compound; space group; system; functional; surface energy [J/m²]
Mg₄Y₄ON₂Se₅BrF; P1̄; (122) surface; r2SCAN+rVV10; 0.75
Zr₂ScSrN₄; R3̄m; (011̄8) surface; DFT (r2SCAN); 1.13